Simulation summary

Compound  Case  Theory  Remark  Result
the reaction cyclo[CH(SiCl3)CHCHCHCH]* → (Cp)* + SiCl3* on Si-terminated HfSi(210) (axes b < c < a)  -  r2SCAN+rVV10//rev-vdW-DF2  the same calculation in rev-vdW-DF2 missed its lab check  activation barrier relative to the adsorbed reactant 0.68 eV; transition-state energy relative to the gas-phase reactant -0.53 eV
amorphous indium gallium zinc oxide with an atomic ratio of In:Ga:Zn = 1:4:1  Zn atom (bonded to 4 O; to 5 O without the defect; 3.80 Å from the defect) at an O vacancy with one H 2.6 Å away (charge -1; as H on metal; the missing O was bonded to 1 In and 2 Ga; the metals nearest to the vacant site are Ga at 1.4 Å, In at 1.9 Å, Ga at 2.1 Å, Zn at 3.1 Å and Ga at 3.4 Å)  r2SCAN  not checked against measurements; a learned potential made the glass; metals trap two of the electrons, and in HSE06 such forms are almost never as stable as charge +1; without the cell's charged background, about 0.2 eV higher per unit of positive charge; with the core hole its sign may differ  Zn 1s BE shift (initial state only) vs. mean Zn BE of the defect-free film -0.21 eV; initial-state Zn 1s core-level binding energy shift relative to the same atom in the defect-free structure -0.17 eV
TiN(111), with a full layer of F in the places of the next N  recoil ejection of F from the surface, kick along the outward normal to the F atom, which has 3 F-Ti bonds to the surface and lies 0.02 Å below the highest atom, 0.93 nm² cell at 0 K  r2SCAN  -  mean length of its F–Ti bonds with the surface prior to the kick 2.13 angstrom; net Bader charge of the kicked fluorine atom prior to recoil -0.78 e; mean Bader charge on the bonded Ti neighbors before the kick 1.74 e
α-cristobalite SiO2(101) with 4.9 single silanols per nm²  reaction O-Sb(NMe2)2* + H2O → O-Sb(NMe2)(OH)* + HNMe2 (co-reactant's ligand exchange; following O-H* + Sb(NMe2)3 → O-Sb(NMe2)2* + HNMe2; the grafted Sb is bonded to one O of the surface), 1.63 nm² cell  rev-vdW-DF2//r2SCAN+rVV10  not checked against measurements  binding energy before reaction (negative if bound) -0.63 eV